| formula | space group | system | functional | remark | result |
|---|---|---|---|---|---|
| B1 chromium monocarbide | - | - | r2SCAN meta-GGA | doubtful | cell volume per atom 9 Å³ per atom |
| rutile VO2 | P42/mnm | -1.2% uniaxial strain along [110] | OFR2 | - | mean density of states in a window of roughly ±0.2 eV centred on EF 0.476 states/eV per atom; DOS spin polarization near EF 99.94 %; maximum local spin moment 1.082 Bohr magnetons |
| rorisite (CaFCl) | P4/nmm | +1.2% biaxial strain in the (001) plane | HSE06 hybrid DFT | - | lowest q = 0 optical phonon frequency ν_opt (minus sign if imaginary) 123.5 cm^-1 |
| Mn-Ni-Sn compound MnNi6Sn | P4/mmm | - | DFT (PBEsol) | - | net magnetic moment μ 0.6 μB per atom |
| SnMg2SiN4 | Aem2 | - | HSE06 hybrid DFT | - | crystal density 4.293 g/cm³; average nearest-neighbor distance 1.857 Å; a-axis length 6.665 Å; b-axis length 6.630 Å; c 8.803 Å |
| InSiTe3 | P-31m | -0.5% biaxial strain parallel to (0001) | HSE06+D3 | - | calculated min. direct gap 1.311 eV; strain energy 0.495 meV per atom; direction-averaged in-plane stress σip (positive for tension) -0.502 GPa |
| Ni-Pt-Pd-Au compound NiPtPd4Au2 | I4/mmm | - | EAM (force field) | - | cell volume per atom 15 Å³ per atom |
| Zn4P6N12S | I-43m | [111] axis strained uniaxially by -4.5% | PET-OMAD-S+D3(BJ) (machine-learned potential) | - | strain energy 17.29 meV per atom; uniaxial stress σ (positive in tension) -10.06 GPa |
| MgLa2HfO6 | R3 | on the lattice of MgY2HfO6 | DFT (PBEsol) | - | calculated Eg 4.6 eV |
| vanadium tungsten germanide VW4Ge3 | I4/mcm | -0.75% biaxial strain parallel to (001) | DFT (PBEsol) | - | strain energy 2.639 meV per atom; direction-averaged in-plane stress σip (positive for tension) -3.816 GPa |
| BaP2HfO6 | R-3m | same cell size and shape as BaB2HfO6 | MACE-MPA-0+D3(BJ) (machine-learned potential) | doubtful: a control may not isolate what it is meant to, or may not be quite as described | bulk modulus B0 96 GPa |
| ordered WSe0.25Te1.75 | Pm | - | DFT-LDA | doubtful | directional harmonic mean hole mass ⟨1/mh*⟩⁻¹ 1.428 m0 |